Computed values

## [Ni(CH4N2O)(H2O)5]²⁺ dissolved in water, octahedral, triplet, ligand bound by 1 carbonyl O; ligand, in any protonation state: urea
B3LYP-D4/C-PCM with no outer waters results
bond length from Ni to the ligand's carbonyl O: 2.035 Å
minimum Ni–O(H2O) bond distance: 2.087 Å
longest Ni–OH2 bond length: 2.104 Å